{"formula": "Ba2PbWO6", "sg": "C2/m", "xc": "r2SCAN shifted to the HSE06 gap + spin-orbit coupling", "calculated onset above band gap [eV]": 0.14, "onset of direct absorption at 10 per μm [eV]": 3.30, "direct absorption at 589 nm [per μm]": 0.00, "efficiency of an ideal solar cell 0.5 μm thick by direct absorption [%]": 7.1}
{"formula": "BaMg5Bi4", "sg": "P-3m1", "xc": "r2SCAN+rVV10", "electron density of states mass [m_e]": 0.91, "effective density of conduction states at 300 K [per cm³]": 2.2e+19, "distance to the next conduction band [eV]": 0.35, "hole mass [m_e]": 0.32, "hole density of states mass [m_e]": 0.52, "effective density of valence states at 300 K [per cm³]": 9.4e+18}
{"formula": "HfNi2ZnSb2", "sg": "I-42d", "xc": "r2SCAN", "electrons per atom (filled shells, Hf 5d)": 3.2, "band centre from the Fermi level (filled shells, Hf 5d) [eV]": -3.17, "electrons per atom (filled shells, Ni 3d)": 8.9, "band centre from the Fermi level (filled shells, Ni 3d) [eV]": -2.70, "electrons per atom (filled shells, Zn 3d)": 10, "band centre from the Fermi level (filled shells, Zn 3d) [eV]": -7.86}
{"formula": "K2MnZr3S8", "sg": "R3m", "xc": "r2SCAN+rVV10 shifted to the HSE06 gap", "calculated onset above band gap [eV]": 0.26, "onset of direct absorption at 10 per μm [eV]": 2.51, "direct absorption at 589 nm [per μm]": 1.5, "efficiency of an ideal solar cell 0.5 μm thick by direct absorption [%]": 20.8}
{"formula": "C14H20N2O10", "sg": "P-1", "xc": "r2SCAN+rVV10", "electrons per atom (filled shells, C 2p)": 2.5, "band centre from the valence band top (filled shells, C 2p) [eV]": -6.54, "electrons per atom (filled shells, H 1s)": 0.5, "band centre from the valence band top (filled shells, H 1s) [eV]": -7.38, "electrons per atom (filled shells, O 2p)": 4.7, "band centre from the valence band top (filled shells, O 2p) [eV]": -5.52}
{"formula": "AlOF", "sg": "Pnma", "xc": "r2SCAN", "bulk over shear modulus": 1.61, "longitudinal sound speed [km/s]": 7.55, "transverse sound speed [km/s]": 4.40, "mean sound speed [km/s]": 4.88, "Debye temperature [K]": 668, "minimum lattice thermal conductivity [W/(m K)]": 1.9}
{"formula": "Na2MgO2", "sg": "P2_1/c", "xc": "r2SCAN + spin-orbit coupling", "r2SCAN gap with the coupling [eV]": 3.02}
{"formula": "Tl2CuNiF6", "sg": "P4/mmm", "xc": "HSE06", "sizes of the largest moments within atomic spheres (Ni) [μB]": 1.75, "sizes of the largest moments within atomic spheres (Cu) [μB]": 0.84}
{"formula": "Cs2Sn2O3", "sg": "Pnma", "xc": "r2SCAN+rVV10", "electrons per atom (filled shells, O 2p)": 5.1, "band centre from the valence band top (filled shells, O 2p) [eV]": -2.60}
{"formula": "Fe2AgAl3", "sg": "P4/mmm", "xc": "r2SCAN", "volume [Å³ per atom]": 13.4}
{"formula": "Rb3KOs2O8", "sg": "P-3m1", "xc": "HSE06", "calculated band gap [eV]": 2.50}
{"formula": "Na2YIrO6", "sg": "P2_1/c", "xc": "r2SCAN", "nearest neighbours (Ir–O) [Å]": 1.89, "nearest neighbours (Y–O) [Å]": 2.22, "nearest neighbours (Na–O) [Å]": 2.37}
{"formula": "Nb2Se3S", "sg": "P3m1", "xc": "HSE06", "calculated band gap [eV]": 0.00}
{"formula": "La3NiAl4", "sg": "Pmmn", "xc": "r2SCAN", "energy of formation [eV per atom]": -0.45}
{"formula": "Dy5Tl3", "sg": "I4/mcm", "xc": "r2SCAN", "permittivity at 633 nm (ε1)": -3.4, "permittivity at 633 nm (ε2)": 11}
{"formula": "BaSrOTe", "sg": "P4/nmm", "xc": "r2SCAN+rVV10", "field gradient Vzz (Ba) [×10²¹ V/m²]": -9.31, "field gradient's asymmetry (Ba)": 0.00, "quadrupole coupling size (Ba) [MHz]": 53.1, "highest NQR line (Ba) [MHz]": 26.6, "field gradient Vzz (Sr) [×10²¹ V/m²]": 10.3, "field gradient's asymmetry (Sr)": 0.00}